First-principles data

[TM] Pd4PtTa2(001) slab in No. 12, 12.6 Å thick film: work function Φ = 4.70 eV
[v2-sregTM] AgGaSr2(110) slab in No. 123, 10.8 Å thick film: work function Φ = 2.75 eV
[r2SCAN] MnAu5Cu6 in Immm, (001) surface, 17.8 Å film: work function Φ = 4.72 eV
[rev-vdW-DF2] Au6In3Sb2(001) slab in No. 14, 4.9 Å thick film (remark: doubtful: the cells may differ in a second way, such as a distortion that only some of them made, so their differences needn't come from the stated change): work function Φ = 4.61 eV
[PBEsol] BaCuO6Te(11-20) slab in No. 149, 7.7 Å thick film: work function Φ = 6.70 eV
[r2SCAN] Mo3NiRu2(11-20) slab in No. 187, 6.8 Å thick film: work function Φ = 4.24 eV
[HISS] Ca2Cu3, slab cut parallel to the (10-10) plane, thickness ≈ 11 Å, Li substituted for the outermost Ca: work function Φ = 3.44 eV
[BEEF-vdW] La2Pd6Zn(10-10) slab in No. 164, 9.9 Å thick film (remark: doubtful): work function Φ = 3.51 eV
[PBEsol] kotulskite (PdTe) in No. 194, (10-10)-oriented surface, 10.8 Å thick film: work function Φ = 4.76 eV
[optPBE-vdW] Ta2TiW4(001) slab in No. 12, 7.1 Å thick film: work function Φ = 4.25 eV
[optB86b-vdW] Ti3In2, (10-11) film, about 8 Å thick ({411} on the underlying cubic axes), with Tl for the outermost In: work function Φ = 4.30 eV
[r2SCAN] Nb2Pt3(001) slab in No. 71, 7.1 Å thick film: work function Φ = 5.37 eV
[HSE06] Ge2Pt2Zn, slab cut parallel to the (11-20) plane, around 9 Å in thickness, indices relative to the ordered structure's axes, outermost Pt exchanged for Ni: work function Φ = 4.41 eV
[PBEsol] Ca9In4 in I4/m, (101) surface, 4.9 Å film: work function Φ = 2.68 eV
[PBEsol] V2IrC in P63/mmc, (11-20) surface, 5.6 Å film: work function Φ = 4.33 eV
[HSE06] In2ScY2(101) slab in No. 127, 7.6 Å thick film: work function Φ = 3.42 eV